BeGeS3 (R3m), B on the Ge site (B_{Ge}), 1 of 7 replaced by DFT-LDA => net spin magnetisation per cell 0.996 μB, largest single-site spin moment (m_max) 0.138 μB
FeScO3 (R32), neutral O vacancy (V_{O}) (next to 2 Fe and 2 Sc), 40-atom host supercell by r²SCAN => net spin magnetisation per cell 0.000 μB, largest single-site spin moment (m_max) 3.777 μB
MnFePd3Ni3 (P-4m2), neutral Ni vacancy (V_{Ni}) (next to 4 Fe, 4 Ni and 4 Pd), 32-atom host supercell by GGA-PBEsol (remark: doubtful) => net spin magnetisation per cell 37.52 μB
GeC7 (P-43m), neutral Ge vacancy (V_{Ge}), 64-atom host supercell by r²SCAN => net spin magnetisation per cell 2 μB, largest single-site spin moment (m_max) 0.260 μB
chalcopyrite CuInSe2 (I-42d), neutral Cu antisite on the In site (Cu_{In}), 32-atom host supercell by AM05 (remark: doubtful) => net spin magnetisation per cell 0.006 μB
W2MoCrN4 (Cm), neutral W vacancy (V_{W}) (site 2 of 2), 24-atom host supercell by GGA-PBEsol (remark: doubtful) => net spin magnetisation per cell 2.406 μB
Zn2AsBr, S on the As site (S_{As}) in a sheet, 1 of 9 replaced by GGA-PBE (remark: doubtful) => net spin magnetisation per cell 0.500 μB, largest single-site spin moment (m_max) 0.074 μB
ZrSi5C6 (R3), neutral Si vacancy (V_{Si}) (site 3 of 3), 24-atom host supercell by GGA-PBE (remark: doubtful: the moment doesn't fit the electron count, so bands are partly filled on this k-mesh) => net spin magnetisation per cell 1.842 μB, largest single-site spin moment (m_max) 0.193 μB
InGaSSe, Pb on the In site (Pb_{In}) in a sheet, 1 of 9 replaced by GGA-PBE (remark: doubtful: the moment doesn't fit the electron count, so bands are partly filled on this k-mesh) => net spin magnetisation per cell 0.500 μB, largest single-site spin moment (m_max) 0.175 μB
MgCeLuGe2 (Cmmm), Si on the Ge site (Si_{Ge}) (next to 4 Ce, 1 Ge, 2 Lu and 2 Mg), 12.5% Si doping by GGA-PBEsol => net spin magnetisation per cell 1.834 μB, largest single-site spin moment (m_max) 0.433 μB
delafossite CuScO2 (R-3m), neutral H interstitial defect (H_{i}), 28-atom host supercell by PBEsol+U => net spin magnetisation per cell 1 μB, largest single-site spin moment (m_max) 0.214 μB
BiAl3O6 (R3), Sn on the Bi site (Sn_{Bi}), 1 of 4 replaced by GGA-PBE => net spin magnetisation per cell 1 μB, largest single-site spin moment (m_max) 0.263 μB
YAlO3 (R3), P on the O site (P_{O}) (next to 2 Al), 16.7% P doping by GGA-PBE => net spin magnetisation per cell 1 μB, largest single-site spin moment (m_max) 0.423 μB
CdSnF6 (R-3), Sb on the Sn site (Sb_{Sn}), (0001)-oriented, in-plane biaxial strain of +3%, 1 of 4 sites doped by GGA-PBE => net spin magnetisation per cell 0.926 μB, largest single-site spin moment (m_max) 0.140 μB
Si4N4SO (Cm), neutral N vacancy (V_{N}) (site 2 of 2), 30-atom host supercell by GGA-PBE (remark: doubtful) => net spin magnetisation per cell 0.999 μB
C11b FeAl2, neutral H interstitial defect (H_{i}), 27-atom host supercell by GGA-PBE => net spin magnetisation per cell 1 μB, largest single-site spin moment (m_max) 0.169 μB
Ge3N4 (I-43d), Ga on the Ge site (Ga_{Ge}), 1 of 12 replaced by DFT-LDA => net spin magnetisation per cell 1 μB, largest single-site spin moment (m_max) 0.103 μB
Mg2SnGeO6 (R3), neutral Ge vacancy (V_{Ge}), 40-atom host supercell by GGA-PBE => net spin magnetisation per cell 4 μB, largest single-site spin moment (m_max) 0.345 μB
CaMgS2 (R-3m), In on the Mg site (In_{Mg}), 1 of 7 replaced by GGA-PBE => net spin magnetisation per cell 1 μB, largest single-site spin moment (m_max) 0.239 μB
GeSi2N4 (Cc), neutral Si vacancy (V_{Si}) (site 1 of 2), 28-atom host supercell by GGA-PBE => net spin magnetisation per cell 3.999 μB, largest single-site spin moment (m_max) 0.276 μB
InGaN2 (P-4m2), neutral Ga vacancy (V_{Ga}), (001) biaxial strain ε = -0.5% (indexed on the ordered crystal's axes), 32 atoms per cell by DFT-LDA => net spin magnetisation per cell 2.975 μB, largest single-site spin moment (m_max) 0.621 μB
Sr3In6PbAs5 (P31m), dopants on nearby sites by SCAN (remark: doubtful) => net spin magnetisation per cell 0.340 μB, largest single-site spin moment (m_max) 0.054 μB
beta-Si3N4, neutral N vacancy (V_{N}) (site 1 of 2), 28-atom host supercell by GGA-PBEsol => net spin magnetisation per cell 0.999 μB, largest single-site spin moment (m_max) 0.101 μB
WMoSe3Te (P3m1), Ta on the W site (Ta_{W}), 1 of 4 replaced by r2SCAN+rVV10 (remark: doubtful: the moment doesn't fit the electron count, so bands are partly filled on this k-mesh) => net spin magnetisation per cell 0.625 μB, largest single-site spin moment (m_max) 0.118 μB